Computed values

- β-trilithium tantalate, magnesium substitutional on lithium (MgLi), 8f site at (0.04, 0.1, 0.13), most favorable growth conditions for the defect: r2SCAN with HSE06 band edges (remark: further charges may be stable) formation energy at the VBM for charge state +1 -4.25 eV, formation energy at the VBM for charge state 0 0.60 eV, formation energy at the VBM for charge state -1 6.29 eV, formation energy at the VBM for charge state -2 11.92 eV, formation energy at the VBM for charge state -3 17.47 eV
- ordered BeTe0.75Se0.25 (No. 115), aluminum substitutional on beryllium (AlBe), 2g site at (0, 0.5, 0.61): r2SCAN with HSE06 band edges (remark: further charges may be stable) number of unpaired electrons (q = +1) 0.00, number of unpaired electrons (q = 0) 1
- CuAl3P2Se2 (P-4m2): r2SCAN with HSE06 band edges p-type pinning energy E_pin(p) − E_VBM 0.25 eV, n-type doping limit below the CBM 0.79 eV
- PbZrO3 (lead zirconium oxide) (No. 38), (1 0 0) slab, half a layer of PbO termination above ZrO2: r2SCAN meta-GGA surface formation energy 0.92 J/m2
- ordered CdSn0.5Si0.5As2(0 0 1) surface (No. 82), half a layer of As termination above CdSn, from the bulk band edges: r2SCAN+rVV10 EA 4.58 eV
- C (Fd-3m), Pt on C's site: DD-RSH-CAM ZPL of the conduction-band-to-defect transition (initial charge state +1) 2.89 eV, Franck–Condon relaxation energy on electron trapping by the +1 charge state 0.30 eV, average phonon energy for electron capture in charge state +1 86 meV, classical nonradiative multiphonon (NMP) barrier for electron capture in charge state +1 5.54 eV, luminescence band maximum for radiative capture of an electron by the defect with charge +1 2.59 eV, PL band width W(300 K) for electron capture by the +1 state 0.39 eV
- PrOBr (praseodymium oxide bromide) (No. 129), praseodymium interstitial (Pr_i), at the defect's most favorable μ limit: r2SCAN+rVV10 with HSE06 band edges formation energy at the VBM for charge state +3 -4.15 eV, formation energy at the VBM for charge state +2 -1.40 eV, formation energy at the VBM for charge state +1 1.97 eV, formation energy at the VBM for charge state 0 5.91 eV, formation energy at the VBM for charge state -1 10.67 eV, formation energy at the VBM for charge state -2 16.01 eV
- M-LiTa3O8, carbon substitutional on oxygen (CO), 8f (0.12, 0.2, 0.6): r2SCAN with HSE06 band edges (remark: further charges may be stable) ZPL of the conduction-band-to-defect transition (initial charge state +3) 2.55 eV, Franck–Condon relaxation energy on electron trapping by the +3 charge state 1.07 eV, average phonon energy for electron capture in charge state +3 93 meV, classical nonradiative multiphonon (NMP) barrier for electron capture in charge state +3 0.51 eV, luminescence band maximum for radiative capture of an electron by the defect with charge +3 1.48 eV, PL band width W(300 K) for electron capture by the +3 state 0.76 eV
- UH12C8O6(0 1 1) surface (No. 2), H termination above C and 2 H: r2SCAN+rVV10 E_vac − EF 4.55 eV
- Pd5TlAs(1 0 1) surface (No. 123), half a layer of Pd termination above Pd and Pd: r2SCAN meta-GGA surface formation energy 1.26 J/m2
- NaBa3TaO6 (R-3c), Ba vacancy, in the growth that favours it most: r2SCAN with HSE06 band edges energy of defect formation with the Fermi level at the gap centre 0.63 eV
- bixbyite indium sesquioxide, interstitial cobalt diffusion, q = +3: CCSD(T) embedded in RPA+ (remark: At the highest saddle the closed shell isn't the lowest electronic state; If the spin changes on the way, to 2 unpaired electrons, the barrier in r2SCAN in the smaller cell could be as low as 1.27 eV; If the spin changes on the way, to 4 unpaired electrons, the barrier in r2SCAN could be as low as 1.04 eV; If the spin changes on the way, to 4 unpaired electrons, the barrier in HSE06 could be as low as 0.83 eV; this method missed its lab check) ΔEm for three-dimensional migration 1.91 eV
- stannite CuZn2GaSe4 (No. 121), copper vacancy (VCu): DD-RSH-CAM acceptor ionization energy (0/-) 0.06 eV, (0/-) acceptor level below the conduction band 2.37 eV
- alpha-quartz germanium oxide (No. 152), aluminum-hafnium pair (AlGe–HfGe): r2SCAN meta-GGA (remark: the host may rearrange around Al_Ge–Hf_Ge(+1)) pairing energy for Al_Ge^+ + Hf_Ge^0 -> (Al_Ge-Hf_Ge)^+ (isolated defects minus complex) 0.04 eV
- alpha-quartz silicon dioxide (No. 154), nitrogen substitutional on oxygen (NO): HSE06 hybrid DFT ZPL of the conduction-band-to-defect transition (initial charge state 0) 4.06 eV, Franck–Condon relaxation energy on electron trapping by the 0 charge state 1.43 eV, average phonon energy for electron capture in charge state 0 100 meV, lower-bound estimate of the Huang–Rhys parameter S for electron trapping in charge state 0 14.2, classical nonradiative multiphonon (NMP) barrier for electron capture in charge state 0 1.21 eV, luminescence band maximum for radiative capture of an electron by the defect with charge 0 2.63 eV
- Zn3Mo2O9 (No. 11), self-trapped hole (STH): r2SCAN meta-GGA self-trapping energy 0.36 eV, energy level above the valence band maximum 0.92 eV, energy cost of the lattice distortion 0.56 eV
- Sr2GeO4 (strontium orthogermanate) (No. 33), fluorine substitutional on oxygen (FO), 4a position with (x, y, z) = (0.14, 0.33, 0.61): HSE06 hybrid DFT (+/-) transition level above the valence band 3.95 eV, (+/-) transition level below the conduction band 1.53 eV
- HfHSBr (No. 160): r2SCAN+rVV10 computed monolayer band gap 2.76 eV, computed monolayer direct band gap 2.77 eV
- BaMgBiF (No. 129), barium vacancy (VBa): r2SCAN+rVV10 with HSE06 band edges (remark: further charges may be stable) acceptor ionization energy (0/-) 0.05 eV, (0/-) acceptor level below the conduction band 1.45 eV, (-/2-) double acceptor level above the valence band 0.19 eV, (-/2-) double acceptor level below the conduction band 1.31 eV
- LaY7O12 (C2/c), Zr on La's site: HSE06 hybrid DFT (remark: further charges may be stable) (+/0) donor level above the valence band 4.84 eV, donor ionization energy (+/0) 0.73 eV, acceptor ionization energy (0/-) 5.41 eV, (0/-) acceptor level below the conduction band 0.16 eV
- Ba6ZrS8(2 1 0) surface (No. 225), S termination above Ba2ZrS2, from the bulk band edges: r2SCAN+rVV10 ionization energy 5.16 eV
- InAlO3 (No. 194), hydrogen interstitial defect (H_i): r2SCAN with HSE06 band edges (+/-) transition level above the valence band 3.71 eV, (+/-) transition level below the conduction band 0.34 eV
- W1−xVx (x = 0.25) (No. 229), random substitutional alloy: r2SCAN meta-GGA ΔE_mix -72.1 meV per atom, mixing enthalpy interaction parameter -0.384 eV per shared site, crystallographic density Dx 16.4 g cm⁻³, volume expansion relative to Vegard's rule 0.2 %
- 2H-BaNiO3 (P63/mmc), N on O's site: r2SCAN with HSE06 band edges number of unpaired electrons (q = +1) 0.00, number of unpaired electrons (q = 0) 1, number of unpaired electrons (q = -1) 0.00